When CaSrSn2O6 [P4/mmm] is calculated with MS2, the formation energy is -2.4 eV/atom. We ran r2SCAN meta-GGA on NbWMo2S8 [Pmm2] (remark: doubtful: it includes the strain energy of another functional's geometry) and found that its formation energy is -1.0 eV/atom. When Cd2Zn2STe3 [Cm] is calculated with DFT (PBEsol), the formation energy is -0.4 eV/atom. We ran DFT (PBEsol) on orthorhombic ZrAg5Sn2 intermetallic [Pmm2] and found that its formation energy is -0.1 eV/atom. When trigonal Zn4GeSiO8 [P3m1] is calculated with r2SCAN meta-GGA, the formation energy is -1.9 eV/atom. We ran MACE-MPA-0 (machine-learned potential) on tetragonal strontium titanium tin oxide Sr2TiSnO6 [P4mm] and found that its formation energy is -2.8 eV/atom. We ran DFT-LDA on orthorhombic lead mercury selenide Pb2HgSe3 [Immm] and found that its formation energy is -0.4 eV/atom. We ran PET-OMat-S (machine-learned potential) on In2GaAlP4 [R3m] and found that its formation energy is -0.3 eV/atom.